| compound | space group | system | functional | remark | result |
|---|---|---|---|---|---|
| AgMn2 | I4/mmm, #139 | - | PBEsol+DMFT | not the ground state | largest paramagnetic-state d-shell local moment at long times 3.719 μ_B; largest instantaneous d-shell magnetic moment 3.830 μ_B |
| Cr3Te4 | R-3, #148 | cell parameters taken from Cr3Se4 | PBEsol+DMFT | - | largest paramagnetic-state d-shell local moment at long times 0.181 μ_B; largest instantaneous d-shell magnetic moment 1.919 μ_B; quasiparticle mass enhancement 1/Z 1.202 |
| MoS2Se4Ti2 | P3m1, #156 | - | PBEsol+DMFT | - | largest paramagnetic-state d-shell local moment at long times 0.036 μ_B; largest instantaneous d-shell magnetic moment 1.760 μ_B |
| Au4LiMnZn2 | P4/mmm, #123 | - | PBEsol+DMFT | not the ground state | largest paramagnetic-state d-shell local moment at long times 3.765 μ_B; largest instantaneous d-shell magnetic moment 3.861 μ_B |
| H6Rb3Rh | Fm-3m, #225 | P = 3 GPa | PBEsol+DMFT | - | largest paramagnetic-state d-shell local moment at long times 0.000 μ_B; largest instantaneous d-shell magnetic moment 1.048 μ_B |
| sudburyite (PdSb) | - | - | PBEsol+DMFT | - | largest paramagnetic-state d-shell local moment at long times 0.026 μ_B; largest instantaneous d-shell magnetic moment 0.727 μ_B; quasiparticle mass enhancement 1/Z 1.016 |
| RhSn | P213 | - | PBEsol+DMFT | - | largest paramagnetic-state d-shell local moment at long times 0.033 μ_B; largest instantaneous d-shell magnetic moment 1.143 μ_B; quasiparticle mass enhancement 1/Z 1.099 |
| CoSmY | Immm, #71 | (100) plane strained biaxially by +0.5% | PBEsol+DMFT | - | largest paramagnetic-state d-shell local moment at long times 0.165 μ_B; largest instantaneous d-shell magnetic moment 1.424 μ_B; quasiparticle mass enhancement 1/Z 1.152 |
| CaGe2Ni | Cmcm, #63 | - | PBEsol+DMFT | - | largest paramagnetic-state d-shell local moment at long times 0.045 μ_B; largest instantaneous d-shell magnetic moment 0.961 μ_B; quasiparticle mass enhancement 1/Z 1.103 |
| 2H-S2V | P6_3/mmc, #194 | - | PBEsol+DMFT | - | largest paramagnetic-state d-shell local moment at long times 0.471 μ_B; largest instantaneous d-shell magnetic moment 1.795 μ_B; quasiparticle mass enhancement 1/Z 1.497 |
| NiPd4Pt5 | P4/mmm, #123 | cell parameters taken from Pt5NiCu4 | PBEsol+DMFT | - | largest paramagnetic-state d-shell local moment at long times 0.250 μ_B; largest instantaneous d-shell magnetic moment 1.056 μ_B; quasiparticle mass enhancement 1/Z 1.143 |
| GeHfNi4Zn2 | P4/mmm, #123 | - | PBEsol+DMFT | - | largest paramagnetic-state d-shell local moment at long times 0.051 μ_B; largest instantaneous d-shell magnetic moment 0.973 μ_B; quasiparticle mass enhancement 1/Z 1.181 |
| Fe2GeLa | P6_3/mmc, #194 | - | PBEsol+DMFT | - | largest paramagnetic-state d-shell local moment at long times 1.356 μ_B; largest instantaneous d-shell magnetic moment 2.123 μ_B; quasiparticle mass enhancement 1/Z 3.308 |
| K2CuTlF6 | Fm-3m | - | PBEsol+DMFT | - | largest paramagnetic-state d-shell local moment at long times 0.785 μ_B; largest instantaneous d-shell magnetic moment 0.989 μ_B |
| AsC2Mn4Sn | P-6m2, #187 | cell parameters taken from Mn4GeC2As | PBEsol+DMFT | - | largest paramagnetic-state d-shell local moment at long times 1.192 μ_B; largest instantaneous d-shell magnetic moment 2.184 μ_B; quasiparticle mass enhancement 1/Z 2.534 |
| CuHfRu2 | P4/mmm, #123 | P = 8 GPa | PBEsol+DMFT | - | largest paramagnetic-state d-shell local moment at long times 0.209 μ_B; largest instantaneous d-shell magnetic moment 1.511 μ_B; quasiparticle mass enhancement 1/Z 1.217 |